DFT results

Formula; Space group; Case; Functional; Remark; Result
GaN (gallium nitride); -; substitutional germanium impurity at the gallium site adjacent to a substitutional germanium impurity at the gallium site; DFT-HSE06; -; association energy for Ge_Ga^1+ + Ge_Ga^1+ -> (Ge_Ga–Ge_Ga)^2+ (energy cost of separating the pair) -0.51 eV
wurtzite ZnO; P63mc; Sn on Zn's site next to a vacancy of O; DFT-r2SCAN; Sn_Zn–v_O(+4) may not be converged; association energy for Sn_Zn^2+ + V_O^2+ -> (Sn_Zn–V_O)^4+ (energy cost of separating the pair) -2.06 eV
α-quartz silica; -; fluorine interstitial adjacent to a substitutional hafnium impurity at the silicon site; PBE0; "Hf_Si–F_i(+1) can rearrange into a lower defect; Hf_Si–F_i can rearrange into a lower defect; the host may rearrange around Hf_Si–F_i(+1); F_i(+1) can rearrange into a lower defect; F_i can rearrange into a lower defect"; association energy for Hf_Si^0 + F_i^1+ -> (Hf_Si–F_i)^1+ (energy cost of separating the pair) 0.73 eV
monoclinic HfZrO4 (HZO); Pc, no. 7; substitutional strontium impurity at the hafnium site adjacent to a substitutional strontium impurity at the hafnium site, alloy with ordered site occupancy; DFT-r2SCAN; "the host may rearrange around Sr_Hf–Sr_Hf(+1); a lower state of Sr_Hf–Sr_Hf(+1) may be missing; the host may rearrange around Sr_Hf(+1)"; association energy for Sr_Hf^0 + Sr_Hf^1+ -> (Sr_Hf–Sr_Hf)^1+ (energy cost of separating the pair) 0.74 eV
4H-silicon carbide; -; oxygen interstitial adjacent to a substitutional magnesium impurity at the silicon site; DFT-HSE06; -; "association energy for Fermi energy at the valence band edge (energy cost of separating the pair) 1.41 eV; association energy for Fermi energy at mid-gap (energy cost of separating the pair) 1.12 eV; association energy for Fermi energy at the conduction band edge (energy cost of separating the pair) -1.00 eV; association energy for neutral defects (energy cost of separating the pair) 1.81 eV"
monoclinic HfO2; P21/c; Sr on Hf's site next to interstitial F; PBE0; "Sr_Hf–F_i(0) can rearrange into a lower defect; the host may rearrange around Sr_Hf–F_i(0); Sr_Hf–F_i can rearrange into a lower defect; the host may rearrange around Sr_Hf(0); the host may rearrange around F_i(0); F_i can rearrange into a lower defect"; association energy for Sr_Hf^0 + F_i^0 -> (Sr_Hf–F_i)^0 (energy cost of separating the pair) 1.81 eV
zircon-type hafnium silicate; -; substitutional phosphorus impurity at the silicon site adjacent to a substitutional lanthanum impurity at the hafnium site; DFT-HSE06; -; "association energy for Fermi energy at the valence band edge (energy cost of separating the pair) -0.25 eV; association energy for Fermi energy at mid-gap (energy cost of separating the pair) 0.52 eV; association energy for neutral defects (energy cost of separating the pair) 6.67 eV"
monoclinic InGaZnO4 (IGZO); P2/m, no. 10; substitutional tin impurity at the indium site adjacent to a gallium-on-zinc antisite, alloy with ordered site occupancy; PBE0; -; association energy for Ga_Zn^1+ + Sn_In^1+ -> (Ga_Zn–Sn_In)^2+ (energy cost of separating the pair) -0.33 eV
monoclinic ZrO2; P21/c; Cl on O's site next to Nb on Zr's site; DFT-HSE06; the host may rearrange around Cl_O(+3); association energy for Fermi level at the host's own trapped hole's level (energy cost of separating the pair) -0.45 eV
fluorite calcium fluoride; -; native fluorine interstitial adjacent to a substitutional sodium impurity at the calcium site; DFT-HSE06; the host may rearrange around F_i(+1); association energy for Na_Ca^0 + F_i^1+ -> (Na_Ca–F_i)^1+ (energy cost of separating the pair) 0.52 eV
hexagonal lanthanum oxide; P-3m1, no. 164; missing lanthanum atom adjacent to a substitutional zirconium impurity at the lanthanum site; PBE0; "the host may rearrange around Zr_La–v_La(-4); Zr_La–v_La(-4) may not be converged"; association energy for Zr_La^1- + V_La^3- -> (Zr_La–V_La)^4- (energy cost of separating the pair) 0.03 eV
beta-gallium oxide; -; substitutional tin impurity at the gallium site adjacent to a substitutional magnesium impurity at the gallium site; DFT-r2SCAN; -; "association energy for Mg_Ga^0 + Sn_Ga^1+ -> (Mg_Ga–Sn_Ga)^1+ (energy cost of separating the pair) 0.17 eV; association energy for Mg_Ga^1- + Sn_Ga^1+ -> (Mg_Ga–Sn_Ga)^0 (energy cost of separating the pair) 0.47 eV"
Si (silicon); -; substitutional bismuth atom adjacent to a substitutional gold atom; DFT-HSE06; -; "association energy for Fermi energy at the valence band edge (energy cost of separating the pair) 0.06 eV; association energy for Fermi energy at mid-gap (energy cost of separating the pair) 0.57 eV; association energy for Fermi energy at the conduction band edge (energy cost of separating the pair) 1.07 eV; association energy for neutral defects (energy cost of separating the pair) 1.10 eV"
α-Al2O3; R-3c; C on Al's site next to La on Al's site; DFT-HSE06; "C_Al–La_Al(+3) may not be converged; the host may rearrange around C_Al–La_Al(+3)"; association energy for C_Al^2+ + La_Al^1+ -> (C_Al–La_Al)^3+ (energy cost of separating the pair) 0.59 eV
h-boron nitride; -; missing boron atom adjacent to a substitutional carbon impurity at the nitrogen site; DFT-HSE06; "C_N–v_B(+2) can rearrange into a lower defect; C_N–v_B can rearrange into a lower defect; v_B can rearrange into a lower defect"; association energy for Fermi energy at the valence band edge (energy cost of separating the pair) 7.50 eV
β-Si3N4; P63/m; Si on N's site next to Ti on Si's site; PBE0; some electrons of Si_N–Ti_Si(-3) may be the host's own; association energy for Si_N^1- + Ti_Si^2- -> (Si_N–Ti_Si)^3- (energy cost of separating the pair) -0.34 eV
C; Fd-3m; Mg on C's site next to interstitial C; DFT-HSE06; Mg_C–C_i(+2) has rearranged away from the named sites; association energy for Fermi energy at the valence band edge (energy cost of separating the pair) 7.85 eV
MgO; Fm-3m; Na on Mg's site next to Ti on Mg's site; PBE0; -; "association energy for Na_Mg^1- + Ti_Mg^2+ -> (Na_Mg–Ti_Mg)^1+ (energy cost of separating the pair) 0.95 eV; association energy for Na_Mg^1- + Ti_Mg^1+ -> (Na_Mg–Ti_Mg)^0 (energy cost of separating the pair) 0.52 eV; association energy for Na_Mg^1- + Ti_Mg^0 -> (Na_Mg–Ti_Mg)^1- (energy cost of separating the pair) 0.09 eV"
GaAs (gallium arsenide); -; substitutional tellurium impurity at the arsenic site adjacent to a substitutional silicon impurity at the gallium site; DFT-HSE06; -; "association energy for Fermi energy at the valence band edge (energy cost of separating the pair) -0.49 eV; association energy for Fermi energy at mid-gap (energy cost of separating the pair) -0.49 eV; association energy for Fermi energy at the conduction band edge (energy cost of separating the pair) -0.04 eV; association energy for neutral defects (energy cost of separating the pair) -0.04 eV"